optB86b-vdW predicts that monoclinic Rb4O (#13) has an average volume per atom of 52 A^3/atom.
r2SCAN+D4 predicts that tetragonal HfCu (#129) has an elastic shear modulus of 59 GPa and a Young modulus of 156 GPa.
r2SCAN+rVV10 predicts that rhombohedral ErOCl (#166) (remark: 4f levels left out) has a calculated VBM–CBM gap of 4.9 eV.
DFT-r2SCAN predicts that Cu5AgBe3Al (P4mm) has a magnetization M of 0.0 μB/atom.
r2SCAN+rVV10 predicts that orthorhombic Bi2GaO5 (#36) has a calculated VBM–CBM gap of 0.0 eV.
HSE06, with r2SCAN's spin-orbit correction predicts that MgSnSbAs (I212121) (wavelength: 850, thickness: 1000, diameter: 20, bias: 1, gap: HSE06, bands: hse06) has a calculated photodiode band gap of 0.75 eV.
Eliashberg theory (on r2SCAN's linear response, with PBEsol's spin-orbit correction) predicts that tetragonal HfTiN2 (#123) (spin-orbit: if heavy) has a r2SCAN superconducting coherence length in the clean limit, including any spin-orbit correction of 31 nm, a superconducting gap variation across the Fermi surface (r2SCAN, SOC-corrected where applicable) of 65 % and a λ × mean-squared phonon energy from r2SCAN (SOC correction included, if any) of 1093 meV².
DFT-PBEsol gives tetragonal Mg2InH2 (#139) a theoretical density of 3.89 g/cm³, an energy above the lowest-energy combination of other phases of 40 meV per atom and a density of states at the Fermi level of 0.18 per eV per atom.
DFT-r2SCAN predicts that tetragonal Al3Ti8O16 (#115) has an elastic shear modulus of 77 GPa and a Young modulus of 201 GPa.
DFT (LDA) gives orthorhombic Mg4BeSi10O25 (#67) a ΔHf of -3.1 eV per atom.
AMSET without the carriers' screening of phonons (r2SCAN's bands fitted to HSE06's, with spin-orbit coupling) predicts that marcasite-type RuAs2 (#58) (temperature: 300, bands: hse06, carriers: electrons, doping: 19) has a Seebeck coefficient calculated with AMSET at 300 K and an electron concentration of 10¹⁹ cm⁻³ of -284 uV/K, a (S²σ)_max (n-type, T = 300 K, AMSET) of 19.0 μW/(cm K²), a (S²σ)_max along the best-performing axis (n-type, T = 300 K, AMSET) of 24.9 μW/(cm K²), a thermoelectric power factor (PF) anisotropy ratio, best/worst axis, with electron doping optimised for the best axis (AMSET, T = 300 K) of 2.5 and a peak n-type ZT at 300 K with an assumed lattice thermal conductivity of 0.41.
ensemble Monte Carlo (on r2SCAN's valleys corrected by HSE06) gives Ag2In4Se7 (C2) (bands: hse06, direction: fastest, kelvin: 300, field: 20, length: 50) a maximum electron drift velocity of 1.63 10⁷ cm/s, an electric field to reach 90% of the maximum electron drift velocity of 14 kV/cm, an electron peak-velocity field of 19 kV/cm, a percentage fall in electron velocity from its maximum on doubling the field of 32 %, a v_drift (electrons, F = 20 kV/cm) of 1.63 10⁷ cm/s and an average electron energy at 20 kV/cm of 0.355 eV.